Computed values

C15 ScFe₂; DFT-PBEsol; D_calc 6.49 g/cm³; energy above the convex hull of competing phases -109 meV/atom; density of states at the Fermi level 0.70 per eV per atom
Bi1 Cu1 O12 Sr3 Ti3 (space group Cc, #9); DFT (r2SCAN); D_calc 6.05 g/cm³; cohesive energy 5.79 eV atom⁻¹
Cd1 Cl2 (space group P4₂/mnm, #136); DFT (r2SCAN); D_calc 3.99 g/cm³; energy above the convex hull of competing phases 23 meV/atom; cohesive energy 2.58 eV atom⁻¹; vs expt.: Cd1 Cl2 (R-3m): cohesive energy 2.57 eV per atom (heats of formation); Cd1 Cl2 (hexagonal, R-3m): density 4.047 g/cm³ (298 K)
Sr7Nb6O21 (space group R-3); DFT (r2SCAN); D_calc 5.54 g/cm³; energy above the convex hull of competing phases -2 meV/atom; cohesive energy 6.44 eV atom⁻¹; density of states at the Fermi level 0.12 per eV per atom
Ag2 Li1 S4 Sb1 (space group Pmn2₁, #31); r²SCAN+rVV10; D_calc 4.27 g/cm³; energy above the convex hull of competing phases 26 meV/atom; cohesive energy 3.30 eV atom⁻¹
Sr23HgZr4O32 (space group Amm2); DFT (r2SCAN); D_calc 4.90 g/cm³; energy above the convex hull of competing phases 37 meV/atom; cohesive energy 5.66 eV atom⁻¹
Ge1 O8 Pb1 Zr2 (space group I-42m, #121); DFT (r2SCAN); D_calc 7.16 g/cm³; energy above the convex hull of competing phases 43 meV/atom; cohesive energy 5.93 eV atom⁻¹
Al1 Na1 Sb2 Se2 Sr3 (space group P2/m, #10); DFT (r2SCAN); D_calc 4.30 g/cm³; energy above the convex hull of competing phases 44 meV/atom; cohesive energy 3.68 eV atom⁻¹
Gd2 Ge1 O5 (space group P2₁/c, #14); DFT (r2SCAN); D_calc 7.10 g/cm³; energy above the convex hull of competing phases -5 meV/atom; cohesive energy 6.36 eV atom⁻¹; vs expt.: density 7.07 g/cm³
Sc10C5Sb4HF (space group P-3m1); DFT (r2SCAN); D_calc 4.90 g/cm³; energy above the convex hull of competing phases 9 meV/atom; cohesive energy 5.44 eV atom⁻¹; density of states at the Fermi level 0.24 per eV per atom
Al1 C16 Nb15 (space group Im-3m, #229); DFT (r2SCAN); D_calc 7.50 g/cm³; energy above the convex hull of competing phases 36 meV/atom; cohesive energy 7.51 eV atom⁻¹; density of states at the Fermi level 0.36 per eV per atom
O13 Ti10 (space group C2/m, #12); DFT (r2SCAN); D_calc 4.91 g/cm³; energy above the convex hull of competing phases 38 meV/atom; cohesive energy 6.64 eV atom⁻¹; density of states at the Fermi level 0.27 per eV per atom
Bi1 Sc2 Te1 (space group Pbcm, #57); r²SCAN+rVV10; D_calc 6.69 g/cm³; energy above the convex hull of competing phases -16 meV/atom; cohesive energy 4.48 eV atom⁻¹; density of states at the Fermi level 0.49 per eV per atom
Ba16 Gd1 O40 Sc15 (space group Pm, #6); DFT (r2SCAN); D_calc 5.30 g/cm³; energy above the convex hull of competing phases 42 meV/atom; cohesive energy 6.32 eV atom⁻¹
Ga1 Hg2 Li1 Te4 (space group I-4, #82); r²SCAN+rVV10; D_calc 6.45 g/cm³; energy above the convex hull of competing phases 4 meV/atom; cohesive energy 2.44 eV atom⁻¹
Pt1 Sb1 Y1 (space group F-43m, #216); r²SCAN+rVV10; D_calc 9.55 g/cm³; cohesive energy 5.76 eV atom⁻¹